[PBE] VSiC2 [P3m1], gallium atom occupying a silicon lattice site, 1 in 9 (remark: doubtful): mean dopant-site bond length (CN = 4) = 2.047 Å
[PBEsol] AlVC2 [R3m], gallium atom occupying an aluminum lattice site, 1 in 7 (remark: doubtful): mean dopant-site bond length (CN = 4) = 2.022 Å
[r2SCAN] ordered Sn0.3Ge0.4Si0.3 [Cm], phosphorus atom occupying a silicon lattice site (site 2 of 3), 1 in 9: mean dopant-site bond length (CN = 4) = 2.560 Å
[PBEsol] NaFeAs [P4/nmm], copper atom occupying an iron lattice site, 25% Cu (remark: doubtful): mean dopant-site bond length (CN = 4) = 2.456 Å
[PBEsol] GeHfO4 [F-43m], indium atom occupying a hafnium lattice site, 1 in 4: mean dopant-site bond length (CN = 4) = 2.040 Å, relative change in volume per atom = -7.351 %
[PBEsol] tetragonal ZrO2, hafnium atom occupying a zirconium lattice site, 1 in 8 (remark: doubtful): mean dopant-site bond length (CN = 4) = 2.057 Å
[PBEsol] orthorhombic tridymite (SiO2) [C222_1], gallium atom occupying a silicon lattice site, 1 in 12: mean dopant-site bond length (CN = 4) = 1.815 Å, relative change in volume per atom = 3.122 %
[PBEsol] phenacite-type Ge3N4, antimony atom occupying a germanium lattice site, 1 in 12 (remark: doubtful): mean dopant-site bond length (CN = 4) = 2.050 Å
[PBEsol] CaAl2Si2 [P-3m1], gallium atom occupying a silicon lattice site, 8.33% Ga (remark: doubtful): mean dopant-site bond length (CN = 4) = 2.570 Å
[PBE] HgTeWO6 [P-42_1m], vanadium atom occupying a tellurium lattice site, 1 in 4: mean dopant-site bond length (CN = 4) = 1.835 Å, relative change in volume per atom = 4.293 %
[PBE] AuCu3OS [R3m], Br substituting for S, 1 in 4: mean dopant-site bond length (CN = 4) = 2.546 Å, relative change in volume per atom = -2.845 %
[PBE] Si3Sb4 [I-43d], gallium atom occupying a silicon lattice site, 16.7% Ga: mean dopant-site bond length (CN = 4) = 2.725 Å, relative change in volume per atom = 1.030 %
[PBE] GaAlS3 [P-1], bromine atom occupying a sulfur lattice site (next to 3 Al and 1 Ga), 1 in 18: mean dopant-site bond length (CN = 4) = 2.843 Å
[PBEsol] PdSeS [P2_1/c], iridium atom occupying a palladium lattice site (site 2 of 2), 25% Ir: mean dopant-site bond length (CN = 4) = 2.362 Å, relative change in volume per atom = -7.362 %
[LDA] MgZn2S3 [P3m1], gallium atom occupying a zinc lattice site (site 1 of 2), under +1% of biaxial strain in the (0001) plane ({111} on the underlying cubic axes), 1 in 8 (remark: doubtful): mean dopant-site bond length (CN = 4) = 2.423 Å
[PBEsol] PbSi5C6 [P3m1], gallium atom occupying a silicon lattice site (site 1 of 5), 1 in 15 (remark: doubtful): mean dopant-site bond length (CN = 4) = 2.062 Å
[PBEsol] TiSi2O6 [C2], Ag substituting for Ti, 1 in 4: mean dopant-site bond length (CN = 4) = 1.959 Å, relative change in volume per atom = -1.273 %
[PBEsol] TiPN3 [C2/c], germanium atom occupying a phosphorus lattice site, 1 in 8: mean dopant-site bond length (CN = 4) = 1.843 Å
[PBEsol] sulvanite-type Cu3TaS4 [P-43m], Zn substituting for Cu, 16.7% Zn (remark: doubtful): mean dopant-site bond length (CN = 4) = 2.391 Å
[PBEsol] ordered Sn0.5Si0.5O2 [P2_1], germanium atom occupying a tin lattice site, 1 in 6 (remark: doubtful): mean dopant-site bond length (CN = 4) = 1.739 Å
[PBEsol] SiCO4 [C222_1], germanium atom occupying a silicon lattice site, 1 in 4 (remark: doubtful): mean dopant-site bond length (CN = 4) = 1.759 Å
[PBE] CuAlAsI [I2_12_12_1], sulfur atom occupying an arsenic lattice site, 25% S: mean dopant-site bond length (CN = 4) = 2.334 Å, relative change in volume per atom = 0.635 %
[PBE] SnSi5C6 [P3m1], Ga substituting for Si (site 4 of 5), 1 in 15 (remark: doubtful): mean dopant-site bond length (CN = 4) = 2.029 Å
[PBEsol] β-quartz BeF2, antimony atom occupying a beryllium lattice site, 1 in 9: mean dopant-site bond length (CN = 4) = 2.210 Å, relative change in volume per atom = 3.395 %
[PBEsol] Cd2SeTe [R3m], Au substituting for Cd (next to 3 Se and 1 Te), 1 in 14 (remark: doubtful): mean dopant-site bond length (CN = 4) = 2.635 Å
[r2SCAN] 3C-SiC [F-43m], gallium atom occupying a silicon lattice site, 1 in 16 (remark: doubtful): mean dopant-site bond length (CN = 4) = 2.003 Å
[PBE] CuGaPCl [I212121], Si substituting for Ga, 12.5% Si: mean dopant-site bond length (CN = 4) = 2.181 Å, relative change in volume per atom = 4.619 %
[r2SCAN] ordered Ge0.75Si0.25 [R3m], bismuth atom occupying a germanium lattice site (next to 4 Ge), 1 in 21: mean dopant-site bond length (CN = 4) = 2.706 Å
[PBEsol] InTiF4 [P-43m], Hg substituting for In, 1 in 4 (remark: doubtful): mean dopant-site bond length (CN = 4) = 3.127 Å
[PBE+D3(BJ)] ordered In0.5Ga0.5Te [P-6m2], lead atom occupying a gallium lattice site, 25% Pb: mean dopant-site bond length (CN = 4) = 3.052 Å, relative change in volume per atom = 0.639 %
[PBEsol] CdHgZn2Se2Te2 [Pm], antimony atom occupying a zinc lattice site (site 1 of 2), 25% Sb: mean dopant-site bond length (CN = 4) = 2.945 Å, relative change in volume per atom = 1.415 %
[PBE] HfSiO4 [F-43m], silver atom occupying a silicon lattice site, 1 in 4: mean dopant-site bond length (CN = 4) = 1.960 Å